Simulation summary

r²SCAN+rVV10 gives the etch step (*O)3Si(OH) + HF(g) + H2O(g) → (*O)2SiF(OH) + *OH + H2O(g) (HF breaking the Si-O back bond, with H2O as the proton's relay) on a-SiO2 with a free-OH surface coverage of 1.4 groups/nm² (reaction site: Si, initial bonds to O: 1.62, 1.63, 1.65 and 1.66 Å, bond broken: 1.66 Å, cell area: 1.45 nm²) (remark: not checked against measurements; one patch of a glass that a learned potential made; one site of one small amorphous model; other bonds change too; the surface is metastable, as it has a lower form) an overall reaction energy (isolated reactants to isolated products) of -2.09 eV and a desorption energy E_des of the volatile product of 0.70 eV.
r²SCAN+rVV10 gives the reaction Ru(cymene)(chd) → Ru(cymene)* + chd (Ru(cymene)(chd) = (1,3-cyclohexadiene)(p-cymene)ruthenium) on a-Si3N4 with 4.3 NH2/nm² and 4.3 NH/nm² (lateral cell area: 1.16 nm²) (remark: not checked against measurements; its edge-sharing tetrahedra may be unusually reactive; one patch of a glass that a learned potential made; the slab has a lower form) a ΔE, separated reactants → adsorbed products of 1.96 eV, an overall reaction energy, separated reactants to separated products of 2.42 eV, a ΔE_rxn (separated reactants → separated products, surface annealed) of 1.53 eV and an energy required to desorb the gaseous product of 0.46 eV.
RPBE//rev-vdW-DF2 gives CH2CC* → CH2C* + C* on Ru(0001) (remark: not checked against measurements) a reaction energy E_rxn, non-interacting separate adsorbates of -0.53 eV.
ωB97M-V//r²SCAN+rVV10 with a CCSD(T) cluster correction gives the etch step (*Si)SiH2(OH) → *Si(OH) + SiH2(g) (SiH2 leaving) on Si(111), with one H on each top Si atom (1.15 nm² cell) (remark: r2SCAN+rVV10 missed its lab check on desorption; a structure isn't fully relaxed) a ΔEr for forming the separated products of 2.87 eV.
rev-vdW-DF2 predicts that the reaction Al(N(CH3)2)3* → Al(N(CH3)2)2* + N(CH3)2* on Al/Ni-terminated NiAl(110) (remark: this method puts whole depositions too far uphill) has a reaction energy E_rxn, non-interacting separate adsorbates of 0.36 eV.
optB88-vdW//rev-vdW-DF2 gives the reaction H2O* → OH* + H* on N/Ti-terminated TiN(100) (remark: not checked against measurements) a reaction energy E_rxn, non-interacting separate adsorbates of -0.23 eV.
rev-vdW-DF2//r²SCAN+rVV10 gives the reaction Ru(C6H6)(chd) → C12H13Ru* + H* (by C-H scission; Ru(C6H6)(chd) = (benzene)(1,3-cyclohexadiene)ruthenium) on bare Pt(111) slab (lateral cell area: 1.07 nm²) (remark: not checked against measurements; its electronic state is in doubt) an energy of the adsorbed products relative to the separated reactants, with surface annealing of -2.61 eV.
rev-vdW-DF2 gives the conversion of adsorbed Co(tmeda)Cl2 and adsorbed AlI3 to adsorbed Co(tmeda)Cl and adsorbed AlClI3 on the Al/Co termination of CoAl(110) (tmeda: tetramethylethylenediamine) (remark: this method puts whole depositions too far uphill; an adsorbate has partly split) a reaction energy E_rxn, non-interacting separate adsorbates of 0.08 eV.
PBE0-D3(BJ) on r²SCAN+rVV10 geometries predicts that the reaction Si-O + HF → Si-F + H-O of one molecule with one Si-O bond in FSG (SiOF) with 7 at.% F (modeled as Si36F8O68) (average of 3 typical bonds) (remark: the same calculation in r2SCAN+rVV10 missed its lab check on reaction energies; the glass is a bond-switching model) has a reaction energy relative to the gas-phase molecule and the pristine glass (negative = exothermic) of 0.06 eV.
rev-vdW-DF2//r²SCAN+rVV10 predicts that the reaction Mo(CO)6 → Mo(CO)5* + CO* at a full inhibitor layer of trimethylamine (bound by NMe3 → C3H8N* + ½ H2; 3.4 per nm²) on bare W(110) slab (lateral cell area: 1.48 nm²) (remark: not checked against measurements; other bonds change too; the inhibitors move aside, over an unknown barrier) has a ΔE, separated reactants → adsorbed products of -3.66 eV.
rev-vdW-DF2 gives the formation of MoO2(NH)Br* and HBr* from MoO2(NH)Br2* and H* on the (001) facet of β-Mo2N terminated by both molybdenum and nitrogen (remark: this method puts whole depositions too far uphill; the program warned about an electronic state) a reaction energy E_rxn, non-interacting separate adsorbates of 0.81 eV.
rev-vdW-DF2 gives the reaction SiH2N(C(CH3)(NCH(CH3)2))(CH(CH3)2)* → iPr-amd* + SiH2* on Cu(111) (iPr-amd: N,N'-diisopropylacetamidinate) (remark: not checked against measurements) a reaction energy E_rxn, non-interacting separate adsorbates of 0.54 eV.